First-principles data

When Cd1 Ge2 Mg1 P4 (space group I-4) is calculated with r²SCAN, the lattice constant a is 5.758 Å and the c is 10.73 Å.
When Ba1 Se4 Ti1 Zn1 (space group P4/nbm) is calculated with PET-OMat-S (machine-learned potential), the volume per atom is 30 Å3/atom.
When a (11-20)-oriented Cd1 Mg2 Se5 Zn2 surface (space group R3m) (8.2 Å thick) is calculated with HSE, the computed energy gap is 2.9 eV.
We ran r²SCAN on the neutral Hf vacancy (20-fold site) in Al7 Hf3 Pd2 (space group C2/m) (36-atom cell, μi = μi(pure element)) and found that its E_f is 3.5 eV.
We ran GGA-PBEsol on a (100)-oriented Ag1 As1 In2 Se2 surface (space group I-4m2) (4.3 Å thick) and found that its surface energy γ is 0.4 J/m².
When the (101) surface of Zr2Ge (space group I4/mcm) (4.2 Å film) is calculated with r²SCAN, the avg. NN distance rNN is 2.799 Å, the vertical distance between the film's topmost and bottommost nuclei is 2.578 Å and the min. internuclear distance is 2.790 Å.
When a (10-10)-oriented Ni3 Pt1 surface (space group R-3m) (5.3 Å thick) is calculated with HISS, the mean density of states in a window of roughly ±0.2 eV centred on EF is 0.233 states/eV per atom, the spin polarization near EF is -7.62 % and the largest atomic spin magnetic moment is 1.013 Bohr magnetons.
When Cu1 O1 S1 Sc1 (space group P4/nmm) is calculated with GGA-PBEsol, the effective mass of electrons is 0.41 m0.